1. ZrSi2 (Cmcm), at 9 GPa: r²SCAN (remark: without LO-TO splitting) highest zone-center phonon 487 cm⁻¹
2. Fe7Pd (Im-3m): HSEsol (remark: without LO-TO splitting) highest zone-center phonon 291 cm⁻¹